Calculated properties

We ran r2SCAN+rVV10 on a neutral rubidium self-interstitial in BrClRbTl (P4/mmm) (32 atoms per supercell, pure elements as reference) and found that its defect formation energy is 0.38 eV.
When a two-dimensional (2D) nanosheet of PSe4Y (P-1) (2 monolayers) is calculated with r2SCAN+D3(BJ)-ATM, the electron affinity is 4.52 eV.
When an Al3TiZr2(10-10) slab (P63/mmc) (4.7 Å slab) is calculated with HSE03, the calculated band gap is 0.00 eV.
We ran hybrid DFT (HSE06) on CoCu10PdPt2 (Pm) and found that its net moment is 0.17 μB per atom.
We ran BEEF-vdW on P substituting for S in Cu2InBS4 (I-4) (1 in 20) and found that its net spin moment of the cell is 0.938 μB and its largest spin moment on one atom is 0.143 μB.
We ran DFT (r2SCAN) on Se substituting for I in RaBiO2I (Cmcm) (1 in 8) and found that its substitution energy is 2.25 eV.
When Ge3PbSSeTe2 (Cm) is calculated with DFT (PBEsol) (remark: doubtful: the cell and its end members may not have kept one structure), the energy of mixing from PbGe3SSe3 and PbGe3STe3 in the Cm structure is 4.619 meV/atom.
When a cristobalite-type germanium dioxide(100) slab (P41212) (7.5 Å slab) is calculated with hybrid DFT (HSE06), the ionization potential is 8.98 eV.
When a CoTeY3(010) slab (P21/m) (7.8 Å slab) is calculated with DFT (PBEsol), the work function is 2.83 eV.
We ran DFT (r2SCAN) on a BaNi3(11-20) slab (R-3m) (6.1 Å slab) and found that its density of states within about 0.2 eV of the Fermi level is 0.703 states/eV per atom, its spin polarisation near the Fermi level is -40.58 % and its largest spin moment on one atom is 0.789 μB.
When Al4Co6CuNi (I4/mmm) is calculated with DFT (PBEsol), the bulk modulus is 199 GPa.
We ran DFT (PBEsol) on a BaBiLi(100) slab (P4/nmm) (12.4 Å slab) and found that its surface energy is 0.61 J/m².
When a titanium substitutional on scandium in Ni3Sc2Zn (P63/mmc) (sublattice concentration 1/12) is calculated with hybrid DFT (HSE06) (remark: doubtful: it includes the strain energy of another functional's geometry), the substitution energy is 0.79 eV.
We ran DFT (PBEsol) on Cu4W (Pm) and found that its density of states within about 0.4 eV of the Fermi level is 0.593 states/eV per atom.
We ran r2SCAN+SOC on a CuHfPd(110) slab (I4mm) (11.9 Å slab) and found that its work function is 4.41 eV.
When a Cu4Pd5(101) slab (I4/mmm) (13.4 Å slab) is calculated with hybrid DFT (HSE06) (remark: doubtful: it includes the strain energy of another functional's geometry), the surface energy is 1.52 J/m².